Calculated properties

| compound | symmetry | system | observed | functional | remark | result |
|---|---|---|---|---|---|---|
| rutile FeF<sub>2</sub> | - | - | - | PBEsol | - | lowest optical phonon at the zone centre (negative if imaginary) 61.89 cm⁻¹ |
| KMgSb | P4/nmm | -3% biaxial strain in the (001) plane, other dimensions held | - | PET-OMat-S (machine-learned potential) | - | lowest optical phonon at the zone centre (negative if imaginary) 74.48 cm⁻¹ |
| Sn<sub>3</sub>S<sub>4</sub>Se<sub>2</sub> | No. 164 | - | - | rVV10 | - | lowest optical phonon at the zone centre (negative if imaginary) 22.03 cm⁻¹ |
| ordered Al<sub>0.75</sub>In<sub>0.25</sub> | No. 221 | (111)-plane biaxial strain: -1.5% | - | LDA | - | lowest optical phonon at the zone centre (negative if imaginary) 84.36 cm⁻¹ |
| SrAg<sub>2</sub>Si<sub>2</sub> | No. 139 | - | - | r2SCAN | - | lowest optical phonon at the zone centre (negative if imaginary) 86.63 cm⁻¹ |
| GdScO3 | P3m1 | - | - | MACE-MPA-0+D3(BJ) (machine-learned potential) | - | lowest optical phonon at the zone centre (negative if imaginary) 140.2 cm⁻¹ |
| CuFeI<sub>4</sub> | No. 8 | - | - | LDA | doubtful | lowest optical phonon at the zone centre (negative if imaginary) 21.86 cm⁻¹ |
| wurtzite ZnS | No. 186 | (0001)-plane biaxial strain: -0.8% | unstrained ZnS (sphalerite, F-43m): electronic permittivity = 5.2 | PBEsol | - | lowest optical phonon at the zone centre (negative if imaginary) 69.62 cm⁻¹; mean electronic relative permittivity 5.997 |
| Mg2HgIn2Bi | Pm | - | - | MACE-MPA-0 (machine-learned potential) | - | lowest optical phonon at the zone centre (negative if imaginary) 10.52 cm⁻¹ |
| HfSSe | No. 156 | (0001)-plane biaxial strain: +2% | - | optB88-vdW | - | lowest optical phonon at the zone centre (negative if imaginary) 107.7 cm⁻¹ |
| ordered Al<sub>0.5</sub>Ga<sub>0.5</sub>As | No. 156 | at the lattice parameters of AlGaP<sub>2</sub> | - | PBE | - | lowest optical phonon at the zone centre (negative if imaginary) 39.06 cm⁻¹; mean electronic relative permittivity 10.33; long-wavelength refractive index (mean over directions) 3.214 |
| InTe | No. 194 | - | - | LDA | - | lowest optical phonon at the zone centre (negative if imaginary) 18.17 cm⁻¹ |
| ordered CdS<sub>0.5</sub>Te<sub>0.5</sub> | No. 156 | (0001)-plane biaxial strain: +1.5% | - | PBEsol | - | lowest optical phonon at the zone centre (negative if imaginary) 31.04 cm⁻¹ |
| SiO<sub>2</sub> | No. 182 | (0001) biaxial strain, ε<sub>∥</sub> = +2.4%, ε<sub>⊥</sub> = 0 | - | Tersoff (force field) | - | lowest optical phonon at the zone centre (negative if imaginary) -168.9 cm⁻¹ |
| InGaAsSb | No. 25 | - | - | rev-vdW-DF2 | doubtful: the pseudopotential, basis or grid may have caused an error | lowest optical phonon at the zone centre (negative if imaginary) -28.75 cm⁻¹ |
| trigonal Cu2AsBr | P3m1 | - | - | PBEsol | - | lowest optical phonon at the zone centre (negative if imaginary) 55.48 cm⁻¹ |
| YScAl2N4 | P2/m | - | - | LDA | - | lowest optical phonon at the zone centre (negative if imaginary) 125.8 cm⁻¹ |
| GaSb | - | nanosheet | - | r2SCAN | - | lowest optical phonon at the zone centre (negative if imaginary) 51.60 cm⁻¹ |
| Na<sub>4</sub>H<sub>3</sub>F | No. 123 | sheared by +2.25% between the [110] and [001] axes | - | PBEsol | - | lowest optical phonon at the zone centre (negative if imaginary) 100.7 cm⁻¹ |
| Ag<sub>2</sub>TaNbO<sub>6</sub> | No. 38 | - | - | PBEsol | - | lowest optical phonon at the zone centre (negative if imaginary) 37.94 cm⁻¹ |
| ordered CdSe<sub>0.5</sub>Te<sub>0.5</sub> | No. 115 | - | - | PBE | - | lowest optical phonon at the zone centre (negative if imaginary) 37.61 cm⁻¹ |
| SnGe<sub>2</sub>SiO<sub>8</sub> | No. 44 | - | - | MACE-MPA-0 (machine-learned potential) | - | lowest optical phonon at the zone centre (negative if imaginary) 130.4 cm⁻¹ |
| Mg<sub>2</sub>Bi | No. 225 | - | - | r2SCAN | - | lowest optical phonon at the zone centre (negative if imaginary) 145.6 cm⁻¹ |
| PtSi | Pnma | on the lattice of NiSi | - | PET-OMat-S (machine-learned potential) | - | lowest optical phonon at the zone centre (negative if imaginary) 79.11 cm⁻¹ |
| Pb2ZnSe3 | P-3m1 | - | - | PET-MAD-S 1.6 (machine-learned potential) | - | lowest optical phonon at the zone centre (negative if imaginary) -28.08 cm⁻¹ |
| In<sub>3</sub>GaAl<sub>2</sub>Sb<sub>6</sub> | No. 115 | (001) biaxial strain, ε<sub>∥</sub> = +2%, ε<sub>⊥</sub> = 0 | - | PBEsol | - | lowest optical phonon at the zone centre (negative if imaginary) 35.17 cm⁻¹ |
| CrVHfN<sub>3</sub> | No. 107 | - | - | MACE-MPA-0 (machine-learned potential) | - | lowest optical phonon at the zone centre (negative if imaginary) 96.36 cm⁻¹ |
| PtS<sub>2</sub> | No. 164 | - | - | vdW-DF-cx | - | lowest optical phonon at the zone centre (negative if imaginary) 290.3 cm⁻¹ |
| YScB<sub>4</sub>N<sub>6</sub> | No. 8 | - | - | PET-OMAD-S (machine-learned potential) | - | lowest optical phonon at the zone centre (negative if imaginary) 116.6 cm⁻¹ |
| SnC<sub>7</sub> | No. 215 | at the lattice parameters of GeC<sub>7</sub> | - | PBE | - | lowest optical phonon at the zone centre (negative if imaginary) 308.1 cm⁻¹; mean electronic relative permittivity 7.447; long-wavelength refractive index (mean over directions) 2.729; birefringence (extraordinary less ordinary index) 0.000 |
| HfSn<sub>2</sub>N<sub>4</sub> | No. 6 | - | - | PET-OMat-S (machine-learned potential) | - | lowest optical phonon at the zone centre (negative if imaginary) 57.68 cm⁻¹ |
| B2 TiRu | Pm-3m | +2.4% uniaxial strain along [110] | - | PBE | - | lowest optical phonon at the zone centre (negative if imaginary) 205.0 cm⁻¹ |